Calculated properties

When In_P in the vicinity of the Al2O3/InP(001) (In-terminated) interface (4.7 Å into the InP from interface 2, the lower cation-terminated (001) face of InP against Al2O3, at a site bonded to 4 In) is calculated with r²SCAN (remark: one site in one model; one charge is only metastable; the same calculation in HSE06 missed its lab check), the E(-1/-2) − E_V, with E_V of InP is 1.18 eV. When H_i in the interface region of HfO2 on In-terminated InP(001) (0.5 Å into the amorphous HfO2 from interface 2, the lower cation-terminated (001) face of InP against HfO2, bonded to 1 H at charge +1, bonded to 1 Hf + 1 In at charge -1) is calculated with TASK (remark: one site in one model; one charge is only metastable; the defect moves or rebonds away from this site; a charge may be bound only by the small cell; the same calculation in HSE06 missed its lab check), the E(+1/0) − E_V, with E_V of InP is 1.92 eV and the E(0/-1) − E_V, with E_V of InP is 1.79 eV.